crystal & space group & system & functional & result & experimental value \\
\hline
trigonal CNbZr & P3m1 & - & DFT (LDA) & ΔH$_f$ -0.55 eV per atom & - \\
trigonal zinc oxide (ZnO) & P3m1 & +2.4% (0001) biaxial strain, out-of-plane dimension fixed & DFT-PBEsol & calculated band gap E$_g$ 0.58 eV & unstrained ZnO (hexagonal, P63mc): band gap 3.35 eV \\